DFT results

Formula  Case  Theory  Remark  Common logarithm of the rate constant of the forward reaction in s⁻¹ per site, at 200 °C and unit coverages  Common logarithm of the rate constant of the forward reaction in s⁻¹ per site, at 300 °C and unit coverages  Common logarithm of the rate constant of the forward reaction in s⁻¹ per site, at 400 °C and unit coverages  log10 of the reverse rate coefficient in s⁻¹ per surface site at 300 °C, for unit coverages of the reacting species
reaction Si2H6* + Cl* → SiH3SiH2* + HCl* on Mo(110) precovered with 8.9 Cl per nm²  1.12 nm² surface supercell  harmonic transition-state theory on RPBE//rev-vdW-DF2  an adsorbed state may be short-lived; the layer rearranges into a higher form than its reference, and a lower one may exist; only an estimate, as no saddle converged  -12.3  -8.1  -5.2  -3.4